Calculated properties

Task: estimate the DFT (LDA) result for a 5-layer stack of WS2 in AbA CaC AbA CaC AcA stacking (sites lettered from the bottom, anions in capitals) (remark: not checked against measurements; the LDA lacks long-range dispersion).
Answer: Eb per interface 12.23 meV Å⁻²